First-principles data

crystal & space group & functional & bulk modulus [GPa] \\
\hline
RhCuGa2 & P21 & r²SCAN+rVV10 & 161 \\
hafnium tantalum tin carbide (Hf$_{6}$Ta$_{3}$Sn$_{4}$C$_{6}$) & R$\bar{3}$m & r2SCAN meta-GGA & 170 \\